Simulation summary

At the DFT (r2SCAN) level, an O atom (bonded to 1 In and 2 Ga; 3.58 Å from the defect) at an O vacancy holding one H (charge +1; as H on metal; the missing O was bonded to 1 In, 1 Ga and 1 Zn; nearest metals Zn at 2.0 Å, Ga at 2.0 Å, In at 2.9 Å, Ga at 3.1 Å and Ga at 3.2 Å) in amorphous In-Ga-Zn oxide (In:Ga:Zn = 1:2:1) (remark: such values missed their lab check; a learned potential made the glass; the sign means little, as η is near 1) shows a quadrupole coupling C_Q of ¹⁷O of -3.77 MHz and a field-gradient asymmetry η of 0.93.
At the DD-PBE0 on HSE06 geometries level, a substitutional gold dopant (AuC) in cubic diamond (carbon) (charge 0, spin 3/2, about Td symmetry, nucleus: C with 4 C at 1.52 to 1.54 Å, 5.07 Å from the atom with the most spin, mean of 12 alike) shows an isotropic ¹³C hyperfine coupling a of 2.01 MHz, an axial ¹³C hyperfine coupling b (A∥ = a + 2b) of 0.44 MHz and a net spin on the atom (in its Voronoi cell) of 0.008 electrons.
According to DD-r2SCAN, the magnesium-vacancy pair (MgIn–VO) in cubic indium oxide (In site, CN = 6 (O), d_avg = 2.19 Å, M = 1 μB (q = +2), 0 μB (q = +1), metastable at q = +1) (remark: from an extrapolated curve; such barriers missed their lab check, and real ones can be far lower) has a Marcus capture barrier (electron capture at charge +2) of 0.49 eV.
According to ωB97X-D3(BJ), the reactant complex of the gas-phase ligand exchange ScCp2Cl + AlCl3 → ScCpCl2 + AlCpCl2 (singlet) has a Sc-C distance (bond that the reaction breaks) of 2.43 Å, a Sc-C Mayer bond order (bond that the reaction breaks) of 2.04, a Al-Cl distance (bond that the reaction breaks) of 2.20 Å, a Al-Cl Mayer bond order (bond that the reaction breaks) of 0.78, a Sc-Cl distance (bond that the reaction forms) of 2.61 Å and a Sc-Cl Mayer bond order (bond that the reaction forms) of 0.50.
At the optB88-vdW//rev-vdW-DF2 level, the reaction Al(acac)(CH3)* → Al(CH3)* + acac* on Al/Cu-terminated η2-CuAl(001) (axes b < c < a) (acac: acetylacetonate) (remark: this method puts whole depositions too far uphill) shows a reaction energy (each species adsorbed separately) of 1.28 eV.
At the hybrid DFT (HSE06) level, V_N near the Al0.5Ga0.5N/GaN(0001) interface, with the Al0.5Ga0.5N pseudomorphic (3.6 Å deep in GaN from interface 2, the N-polar (000-1) face of GaN in contact with Al0.5Ga0.5N, 4-fold Ga coordinated) (remark: one site in one model) shows a net spin moment (charge state +1) of 0.00 μB and a shortest distance across the vacancy, Ga-Ga (charge state +1) of 3.19 Å.
According to harmonic transition-state theory on rev-vdW-DF2, Al(C2H5)Cl2* → AlCl2* + C2H5* on the Al/Cu-terminated θ-CuAl2(101) surface (remark: this method missed its lab check on barriers) has a log10 of the forward rate constant in s⁻¹ (200 °C) of 4.3, a log10 of the forward rate constant in s⁻¹ (300 °C) of 5.7, a log10 of the forward rate constant in s⁻¹ (400 °C) of 6.8, a log10 of the backward rate constant in s⁻¹ (300 °C, per site at unit coverages) of 7.0 and a log10 of the reaction probability per collision from the gas (300 °C) of 0.0.
At the HSE06 on r2SCAN geometries level, an O atom (neighbours Ga at 1.90 Å (which has 3 O), Zn at 1.91 Å (4 O), In at 2.12 Å (5 O); 2.48 Å from the defect) at an O vacancy holding one H (charge -1; as H on metal; the missing O was bonded to 1 In, 1 Ga and 1 Zn; nearest metals Ga at 1.5 Å, In at 1.8 Å, Zn at 2.1 Å, In at 3.6 Å and In at 3.6 Å) in amorphous phase of In-Ga-Zn-O with 2:1:1 cation stoichiometry (remark: such values missed their lab check; a learned potential made the glass; it may ionize in a larger cell; metals trap two of the electrons, and in HSE06 such forms are almost never as stable as charge +1) shows a quadrupole coupling C_Q of ¹⁷O of 4.87 MHz and a field-gradient asymmetry η of 0.60.
According to RPBE, In at the Σ11 (113)[1-10] symmetric tilt grain boundary in fcc Rh (one solute atom per 0.84 nm²) (remark: only its sign in r2SCAN was checked against measurements) has a Rice-Wang change in the work of separation per solute atom (negative if embrittling) (solute at its most stable site on either fracture surface) of -1.08 eV.
At the r2SCAN molecular dynamics level, the recoil ejection of Cl from the surface of hydroxylated α-Al2O3(0001), with 15.3 bridging OH per nm², then modified (added HCl: 0.7 per nm²) (kick along the outward normal to the Cl atom, which has no covalent bonds to the surface and is outermost, 1.37 nm² cell at 0 K) (remark: not checked against measurements; it's an ion on the surface but leaves neutral, so this includes moving an electron; from the kinematics of one elastic head-on hit from behind, so not a sputtering threshold) shows a minimum He ion energy to give the threshold recoil of 15.9 eV, a minimum Ne ion energy to give the threshold recoil of 6.28 eV, a minimum Ar ion energy to give the threshold recoil of 5.83 eV, a minimum Kr ion energy to give the threshold recoil of 6.95 eV, a minimum Xe ion energy to give the threshold recoil of 8.67 eV and a minimum electron energy to give the threshold recoil of 86.5 keV.
According to hybrid DFT (HSE06), a silicon interstitial (Si_i) in diamond cubic silicon (total spin moment of 1 μB in the +1 charge state and 0 μB in the 0 charge state, with a metastable structure in the 0 charge state) (remark: one charge is never the lowest (negative U); one vibration describes it poorly; from an extrapolated curve; such barriers missed their lab check, and real ones can be far lower) has a classical capture barrier from the configuration-coordinate curves (electron capture at charge +1) of 0.13 eV and a classical capture barrier from the configuration-coordinate curves (hole capture at charge 0) of 0.05 eV.
According to DFT-PBEsol, AlN (aluminum nitride) in F-43m, cubic ([110] tensile deformation with full transverse and shear relaxation) has a true tensile stress (at 15% tensile strain) of 26.8 GPa, a true tensile stress (at 17.5% tensile strain) of 26.9 GPa, a true tensile stress (at 18.8% tensile strain) of 26.7 GPa and a true tensile stress (at 20% tensile strain) of 22.8 GPa.
At the HSE06 (relaxed in HSE06) level, F-doped amorphous Ga-Zn-O (one F_O, Ga:Zn = 5:1) (O site originally coordinated by three Ga atoms at 1.83, 1.84 and 1.92 Å) (remark: a learned potential made the glass; not checked against measurements; one site in one model; one of its charges may have a lower form; the ion has left its site, so it's more like an interstitial near a neutral vacancy; includes a lasting rearrangement of the glass) shows a transition level below conduction band (+1/-1) of 0.21 eV.
According to transition-state theory with Eckart tunneling on ωB97M-V//ωB97X-D3(BJ), the abstraction reaction SiH(CH3)3 + NH2 → Si(CH3)3 + NH3 in the gas phase has a log10 of the reaction probability per collision (100 °C, high-pressure limit) of -5.3, a log10 of the reaction probability per collision (200 °C, high-pressure limit) of -4.8, a log10 of the reaction probability per collision (300 °C, high-pressure limit) of -4.5 and a log10 of the reaction probability per collision (400 °C, high-pressure limit) of -4.2.
According to DFT (r2SCAN), c-BN:Sn (F-43m) with Sn_B on 6.25% of B sites, 5.3×10²¹ cm⁻³ (periodically repeated neutral dopants, lattice constants fixed at the undoped r2SCAN values, no SOC) (remark: the same calculation in HSE06 missed its lab check) has an optical effective mass (undoped host with as many electrons in rigid bands) of 0.481 m_e and a unscreened plasma energy (undoped host with as many electrons in rigid bands) of 3.90 eV.
According to TASK on r2SCAN geometries, Si3Ge:Ti (P-4m2, [Ti] = 7.5×10²⁰ cm⁻³, 2.08% of Si sites) (ordered alloy, periodic array of neutral dopants, site beside 2 Si and 2 Ge, at the undoped r2SCAN lattice, no spin-orbit coupling) (remark: not checked against measurements) has a shift of the valence band edge on doping (aligned at the host's cores) of -0.127 eV, a spectral weight kept by the valence band edge of 90 %, a share of the valence band edge on Ti of 13 %, a shift of the conduction band edge on doping (aligned at the host's cores) of 0.063 eV, a spectral weight kept by the conduction band edge of 89 % and a share of the conduction band edge on Ti of 1.0 %.